Calculated properties

According to HSE06 without dispersion (on r2SCAN+rVV10's structures), rhombohedral indium monoselenide (scheme: MBD-FI, parts: layers) has an exfoliation energy per unit area from dispersion-uncorrected HSE06 of -1.2 meV Å⁻².
At the vdW-DF-cx level, InScTe₃ (No. 160) shows a ρ_calc of 6.00 g/cm³ and an energy above the convex hull of competing phases of 60 meV atom⁻¹.
At the r2SCAN+U level, Ni₇Bi₁₆SrO₄₈ (No. 12) (remark: the magnetic order is undecided) shows a largest atomic magnetic moment of 1.70 μ_B, a μ_0M_s of 0.02 T, an absolute DOS spin polarization at E_F of 80 % and an energy by which FM order is favored over the best competing order of -9 meV per magnetic atom.
According to r2SCAN, the (011) face of cementite-type triiron boride has a r2SCAN-calculated energy of nondissociative adsorption of N₂ of -0.93 eV.
At the r2SCAN+rVV10 level, MnGeTe₃ (No. 148) shows a largest atomic magnetic moment of 4.15 μ_B, a μ_0M_s of 0.33 T, an absolute DOS spin polarization at E_F of 100 % and an energy by which FM order is favored over the best competing order of 50 meV per magnetic atom.
According to PBEsol, the (101̄0) face of Ga₂FeHf₆ (No. 189) (spin polarization neglected) has a surface formation energy of 1.95 J/m^2.
According to r2SCAN, RhNb₂Hf₂ (No. 139) has a modulus of elasticity in shear of 57 GPa and a modulus of elasticity of 154 GPa.
At the the study of adsorption in HSE06 (starting from r2SCAN+rVV10's structures) level, the (111) face of antifluorite rubidium sulfide (No. 225) (remark: at this coverage) shows a HSE06 adsorption energy of H of 1.00 eV.
According to r2SCAN, the (110) face of chalcopyrite-type zinc tin antimonide (remark: on (110), C next to Sn, H to Sb) has a CH₄ dissociation barrier relative to the adsorbed molecule at the r2SCAN level of 1.72 eV, an activation barrier E_a for dissociative adsorption of CH₄(g) calculated with the r2SCAN functional of 1.643 eV, a r2SCAN final-state (FS) energy of CH₄ split into neighbouring adsorbates of 0.28 eV and an energy of the CH₄ dissociation transition state with the r2SCAN functional of 1.64 eV.
According to r2SCAN, the (114) face of Pd₄La₃Ge₄ (No. 71) has an electron work function of 3.60 eV.
At the r2SCAN+rVV10 level, the (121) face of Ru₃La₇ (No. 62) shows an electron work function of 2.72 eV.
According to r2SCAN, Zn₄Pt₄La₃ (No. 71) has a ΔH_f of -0.96 eV/atom.